With DFT (r2SCAN), we obtain for an In atom (neighbours O at 2.05, 2.10, 2.10, 2.18 and 2.35 Å; H at 2.30 Å; nearest metal Zn at 3.15 Å; 2.3 Å from the defect) at interstitial H (charge 0; as H on metal; nearest metals Zn at 1.8 Å, Zn at 2.0 Å, In at 2.3 Å, Ga at 2.7 Å and Ga at 3.1 Å) in InGaZnO4 quenched into the amorphous state at 270 K ps⁻¹ (remark: a learned potential made the glass; this method's Ga and In couplings were 30 to 70% too small in two measured radicals; the isotropic part lacks core polarization; this form is never the stable one in HSE06) an isotropic ¹¹⁵In hyperfine coupling of -96.0 MHz, a principal ¹¹⁵In hyperfine value (smallest in size) of -93.0 MHz, a principal ¹¹⁵In hyperfine value (middle in size) of -95.0 MHz and a principal ¹¹⁵In hyperfine value (largest in size) of -100 MHz.